Computed values

crystal & system & functional & remark & F-Zr ICOHP (avg.), added F attached to 1 Zr [eV] & mean ICOBI per F–Zr bond, added F with 1 Zr neighbors \\
\hline
hydroxylated monoclinic ZrO2(-111), with 4.5 bridging OH per nm², after replacing 3.0 OH per nm² by F & 1.33 nm² cell & r2SCAN+rVV10 & from a provisional projection & -4.48 & 0.52 \\